Computed values

According to HSE06, BaAsO3 (Fm-3m, No. 225) has a formation energy of -1.85 eV/atom.
At the PBEsol level, Ni3Pb (P63/mmc, No. 194) shows a formation energy of 0.10 eV/atom.